Calculated properties

Formula	Space group	Functional	Remark	Hole mass (harmonic mean over directions) [m_e]
Ba₂La₂O₂S₃	No. 12	r2SCAN+D3(BJ)-ATM	doubtful	2.271
BeO₂	No. 205	HSE06	doubtful	1.016